Simulation summary

At the r2SCAN + harmonic transition-state theory level, oxygen vacancy (V_O) in the vicinity of the SiO2/Si(001) interface (0.0 Å into the Si from interface 1, total charge +1, reaction: Si-H-Si → Si-Si + H on a nearby anion) (remark: one path at one site in one model; more than one step, with one saddle converged; only H's modes are counted; no tunnelling; not checked against measurements) shows a kinetic isotope effect on the forward rate, hydrogen over deuterium (at 125 °C) of 2.8, a kinetic isotope effect on the forward rate, hydrogen over deuterium (at 400 °C) of 1.9, a kinetic isotope effect on the reverse rate, hydrogen over deuterium (at 125 °C) of 4.8 and a kinetic isotope effect on the reverse rate, hydrogen over deuterium (at 400 °C) of 2.5.

At the r2SCAN + harmonic transition-state theory level, an ordinary Si-O bond in the near-interface region of a-SiO2 on a-InGaZnO4, model 2 (2.1 Å into the amorphous SiO2 from interface 1, total charge 0, reaction: Si-O + HCl → Si-Cl + H-O) (remark: one path at one site in one model; may include a change elsewhere in the stack; only H's modes are counted, with one too many at the saddle; no tunnelling; not checked against measurements) shows a kinetic isotope effect on the forward rate, hydrogen over deuterium (at 125 °C) of 0.7, a kinetic isotope effect on the forward rate, hydrogen over deuterium (at 400 °C) of 0.9, a kinetic isotope effect on the reverse rate, hydrogen over deuterium (at 125 °C) of 1.3 and a kinetic isotope effect on the reverse rate, hydrogen over deuterium (at 400 °C) of 1.2.

At the r2SCAN + harmonic transition-state theory level, O vacancy in the vicinity of the a-InGa3Zn2O8/a-Al2O3 interface (1.2 Å into the amorphous Al2O3 from interface 1, total charge +2, reaction: H in the O vacancy + H on a nearby anion → the vacancy + H2) (remark: one path at one site in one model; may include a change elsewhere in the stack; only H's modes are counted; no tunnelling; not checked against measurements) shows a kinetic isotope effect on the forward rate, hydrogen over deuterium (at 125 °C) of 3.9, a kinetic isotope effect on the forward rate, hydrogen over deuterium (at 400 °C) of 2.3, a kinetic isotope effect on the reverse rate, hydrogen over deuterium (at 125 °C) of 2.4 and a kinetic isotope effect on the reverse rate, hydrogen over deuterium (at 400 °C) of 2.0.

At the r2SCAN + harmonic transition-state theory level, near-interface Si dangling bond (back bonds: 2 Si, 1 O) in a HfO2/SiO2/Si(001) stack (0.6 Å into the Si from interface 1, the upper (001) face of Si against SiO2, total charge 0, reaction: Si-H + HCl → Si-Cl + H2) (remark: one path at one site in one model; only H's modes are counted, with one too many at the saddle; no tunnelling; not checked against measurements) shows a kinetic isotope effect on the forward rate, hydrogen over deuterium (at 125 °C) of 0.8 and a kinetic isotope effect on the forward rate, hydrogen over deuterium (at 400 °C) of 0.9.

According to r2SCAN + harmonic transition-state theory, a Si dangling bond (backed by two Si and one Ge) near the interface of nitrided SiO2 on Si0.75Ge0.25(110) strained to Si (0.6 Å into the Si0.75Ge0.25 from interface 1, total charge 0, reaction: Si• + H2 → Si-H + H) (remark: one path at one site in one model; the released atom ends up bonded, not free; only H's modes are counted; no tunnelling; the same calculation in HSE06 missed its lab check) has a kinetic isotope effect on the forward rate, hydrogen over deuterium (at 125 °C) of 4.9, a kinetic isotope effect on the forward rate, hydrogen over deuterium (at 400 °C) of 2.9, a kinetic isotope effect on the reverse rate, hydrogen over deuterium (at 125 °C) of 3.3 and a kinetic isotope effect on the reverse rate, hydrogen over deuterium (at 400 °C) of 2.0.

According to r2SCAN + harmonic transition-state theory, the AsGaIn≡As• defect near the interface of Al2O3 on As-ended In0.5Ga0.5As(001) (1.4 Å into the In0.5Ga0.5As from interface 2, the lower As-terminated (001) face of In0.5Ga0.5As against Al2O3, total charge +1, reaction: As-H + H in a bond of the channel → bare As + H2) (remark: one path at one site in one model; the bonds that change differ from those named; more than one step, with one saddle converged; the reactants have a lower arrangement; only H's modes are counted, with one too many at the saddle; no tunnelling; not checked against measurements) has a kinetic isotope effect on the forward rate, hydrogen over deuterium (at 125 °C) of 1.4 and a kinetic isotope effect on the forward rate, hydrogen over deuterium (at 400 °C) of 1.1.